First-principles data

Pnma SrCO3(001) on P4bm Ba2TiSi2O8(110), fit 2 by r2SCAN+rVV10 -> shortest distance across 2.02 Å
GdPt2Si2 (P4/nmm) by r²SCAN -> shear modulus 46 GPa, Young's modulus 127 GPa